{"formula": "SnF4(001)", "case": "top Sn atom (originally bonded to 6 F) carrying 1 SCH3 (the surface has 1 F fewer), 1.65 nm² cell", "xc": "r2SCAN+rVV10", "Bader charge of the Sn atom [e]": 2.48, "total Bader charge of the ligands [e]": -0.16, "outward displacement of the Sn atom [Å]": 0.18, "length of the Sn atom's shortest bond to the surface [Å]": 2.08, "number of the Sn atom's remaining bonds to the surface": 4}